CoSnGe (F4̄3m) by r2SCAN meta-GGA → formation energy per atom 0.1 eV atom⁻¹
TlCa₆La₅Ga₁₈O₆S₃₆ (P1) by HSE06 hybrid DFT → formation energy per atom -1.5 eV atom⁻¹
La₁₀Zn₆O₂₁ (P2₁) by r2SCAN+U → formation energy per atom -3.0 eV atom⁻¹
Zr₃Ni₃Sb₄ (I4̄3d) by r2SCAN meta-GGA → formation energy per atom -0.7 eV atom⁻¹
Li2BiTaO6 (Pc) by r2SCAN+rVV10 → formation energy per atom -2.2 eV atom⁻¹
K2AgSbO4 (P4/mmm) by r2SCAN meta-GGA → formation energy per atom -1.4 eV atom⁻¹
MgAl₂Se₄ (R3̄m) by optB86b-vdW → formation energy per atom -1.0 eV atom⁻¹
Nd₃MnSi₅ (P6̄2m) by r2SCAN meta-GGA → formation energy per atom -0.7 eV atom⁻¹